Al5Ga3P7Sb [Cm]
functional: GFN1-xTB (tight binding)
volume: 22.2 Å³ per atom